Compound	Symmetry	System	Method	Remark	Density of states within about 0.2 eV of the Fermi energy [states/eV per atom]
Ba1 Ir1 Ni1 Si2(100)	I-4m2	4.0 Å film	r²SCAN	doubtful	0.577
Al4 Mo1 Ru1(100)	Cmmm	6.8 Å film	r²SCAN	-	0.716
Ca4 Mg1(110)	I4/m	13.6 Å film	PBEsol	-	1.417
Mo2 V3 W3(100)	Immm	6.1 Å film	r²SCAN	doubtful: the cells may differ in a second way, such as a distortion that only some of them made, so their differences needn't come from the stated change	0.934